Simulation summary

Compound; System; Method; Remark; Energy to split into adsorbed clusters of 3 and 2 atoms [eV]
a 5-atom Pd cluster on Si(111), with one CH3 on each top Si atom; lowest form found, unreacted with the surface; r2SCAN+rVV10; "this method missed its lab check; an atom lies within the surface; the lowest form lies wholly beneath the top layer; includes a change of depth between the clusters; rests on an intact structure that is metastable against reacting with the surface; the flat form isn't level"; 5.57